Computed values

SrFeO3 (space group R-3m) | r²SCAN | magnetic energy difference ΔE = E_other − E_FM (lowest-energy other order): 8 meV per magnetic atom
Na4Mg(C2)(CN2)2 (space group I4mm) | r²SCAN | formation energy per atom: -0.40 eV/atom
SrSiO3 (space group P212121) | PBE | volumetric mass density: 3.69 g/cm³ | signed distance to the hull of all other phases (positive above): 47 meV per atom | atomization energy per atom: 6.07 eV/atom [experiment: SrSiO3 (monoclinic, C2/c): density 3.65 g/cm³]
C14 NbFe2 | r²SCAN | volumetric mass density: 8.25 g/cm³ | signed distance to the hull of all other phases (positive above): 3 meV per atom | atomization energy per atom: 5.28 eV/atom | DOS(E_F): 0.88 per eV per atom
AcNbO4 (space group I4_1/amd) | HSE06 | computed band gap E_g: 5.95 eV
PaOF3 (space group P4_122) | r²SCAN | formation energy per atom: -3.96 eV/atom
GdSc2B6 (space group P6/mmm) | r²SCAN | formation energy per atom: -0.73 eV/atom
ReCoOsIr5 (space group P4/nmm) | r²SCAN | volumetric mass density: 20.83 g/cm³ | atomization energy per atom: 7.03 eV/atom | DOS(E_F): 0.782 per eV per atom
EuZn5 (space group P6/mmm) | r²SCAN | volumetric mass density: 7.57 g/cm³ | signed distance to the hull of all other phases (positive above): -23 meV per atom | atomization energy per atom: 1.88 eV/atom | DOS(E_F): 0.47 per eV per atom
NbSBr (space group R3m) | r2SCAN+rVV10 | volumetric mass density: 5.08 g/cm³ | signed distance to the hull of all other phases (positive above): 21 meV per atom | atomization energy per atom: 5.03 eV/atom
CsSbS2 (space group P2_1/c) | r2SCAN+rVV10 | net magnetization: 0.00 μB/atom
LiAsSe2 (space group Cc) | r2SCAN+D4 | net magnetization: 0.00 μB/atom
Li3PS4 (space group Pmn2_1) | r2SCAN+rVV10 | formation energy per atom: -1.08 eV/atom
Ba2PdH4 (space group Pnma) | DD-r2SCANH with spin-orbit coupling | computed band gap E_g: 2.69 eV
SrCaCdSb2 (space group Cmc2_1) | r2SCAN+rVV10 | computed smallest valence-to-conduction band separation at the same k-point: 0.84 eV
RbPbF3 (space group Pnma) | r²SCAN | volumetric mass density: 6.06 g/cm³ | signed distance to the hull of all other phases (positive above): 20 meV per atom | atomization energy per atom: 3.92 eV/atom